Calculations on Sr4Ir4Ga2SiGe in I4mm with DFT-PBEsol yield a cell volume per atom of 23 Å3/atom.
Calculations on a neutral interstitial Ar atom in Sc2FeAl4Si2 in I4/mmm (supercell size: 36 atoms, reference: pure elements) with r²SCAN-L (remark: doubtful: it includes the strain energy of another functional's geometry) yield an E_f of 6.4 eV.
With DFT-r2SCAN, we obtain for BeZn3S4 (100) in I-42m (7.8-Å-thick slab) a valence band maximum below the vacuum level of 6.6 eV.
Calculations on In4Al2N3AsP2 in R3 with DFT-r2SCAN yield a density of states within about 0.4 eV of the Fermi energy of 0.251 states/eV per atom.
With DFT-r2SCAN, we obtain for CoCuAl3 (11-20) in R3m (4.1-Å-thick slab) a work function of 4.3 eV.
Calculations on Ga4AlAs4Sb in R3m with DFT-PBEsol yield a calculated gap between the highest occupied and lowest unoccupied levels of 0.000 eV.
With Stillinger-Weber (force field), we obtain for ordered ZnSe0.2Te0.8 in I-4m2 an elastic stiffness constant C44 of 27.59 GPa, a polycrystalline Poisson's ratio ν (Hill average) of 0.324, an aggregate compressional wave velocity V_P of 4.033 km s⁻¹, a S-wave velocity of the polycrystalline material of 2.059 km s⁻¹ and a Debye temperature (elastic) of 228.3 K.
With r²SCAN+D3(BJ)-ATM, we obtain for the (010) surface of wolframite-type MgMoO4 in P2/c (5.7 Å film) an E_vac − E_CBM of 3.8 eV.
With optB88-vdW+U, we obtain for Cr substituting for Ag (site 2 of 2) in Ag3PSe4 in Pmn21 (substitution level 1/12) a total spin magnetic moment of the cell of 4.95 μ_B and a maximum site-projected spin moment of 4.300 μ_B.
With DFT-r2SCAN, we obtain for Zr3Pt2PdAlIn2 in Amm2 a Debye temperature (elastic) of 324.5 K.
With r²SCAN+D3(BJ), we obtain for Bi substituting for Ga in MAX-phase Ta2GaC (substitution level 1/8) a density of states within about 0.4 eV of the Fermi energy of 0.374 states/eV per atom.
Calculations on SnS2 in Fd-3m with DFT-r2SCAN yield a cell volume per atom of 24 Å3/atom.
Calculations on Ge substituting for Bi in a sheet of SnBiSbTe4 (substitution level 1/4) with SG4 (remark: doubtful) yield a work function of 4.9 eV.
Calculations on the (001) surface of FePd3Au in C2/c (4.5 Å film) with DFT-r2SCAN yield a surface energy of 1.4 J/m^2.
Calculations on RuO2 (100) in C2/m (6.9-Å-thick slab) with DFT-r2SCAN yield a work function of 5.8 eV. As measured, RuO2 (P42/mnm) has a work function of 4.95 eV (uniformly oxidised above 600 C).
Calculations on FePd2Cu (100) in I4/mmm (3.9-Å-thick slab) with DFT-r2SCAN yield a magnetic moment of 1.0 μ_B/atom.
Calculations on Lu substituting for Au in TiAu2 in I4/mmm (substitution level 1/18) with OFR2 yield a density of states within about 0.4 eV of the Fermi energy of 0.643 states/eV per atom, a DOS spin polarization near E_F of 40.72 %, a total spin magnetic moment of the cell of 7.74 μ_B and a maximum site-projected spin moment of 0.863 μ_B.
With HSE12, we obtain for the (10-10) surface of K2MnGeF6 in R-3 (3.5 Å film) a magnetic moment of 0.5 μ_B/atom.
Calculations on the (110) surface of V3Mo2Rh in P4/mmm (8.6 Å film) with DFT-PBEsol yield a work function of 4.8 eV.
Calculations on Na2Li2CaBi2 (11-20) in R-3m (9.9-Å-thick slab) with DFT-HSE06 yield a mean nearest-neighbour distance of 2.980 Å, an extent of the slab's atomic coordinates along the surface normal of 7.876 Å and a separation of the closest pair of atoms of 2.797 Å.
Calculations on a neutral Cu-on-Pd antisite (site 6 of 7) in Pd14CuBi in Amm2 (32-atom cell) with DFT-r2SCAN yield a density of states within about 0.4 eV of the Fermi energy of 1.226 states/eV per atom.
Calculations on CoNi3Al3 in Imm2 with DFT-PBEsol yield a density of states within about 0.2 eV of the Fermi energy of 0.848 states/eV per atom, a DOS spin polarization near E_F of -38.20 %, an arithmetic mean of the Voigt and Reuss shear moduli of 63.19 GPa, a Young's modulus (Voigt–Reuss–Hill average) of 168.3 GPa, a maximum site-projected spin moment of 0.799 μ_B and a polycrystalline Poisson's ratio ν (Hill average) of 0.332.
Calculations on Hf2ZrN4 in Cmcm with DFT-HSE06 yield a calculated electronic band gap of 0.8 eV.
With SevenNet-l3i5 (machine-learned potential), we obtain for the neutral Au vacancy in Zr2PdAu in P4/mmm (supercell size: 32 atoms, reference: pure elements) an E_f of 2.0 eV.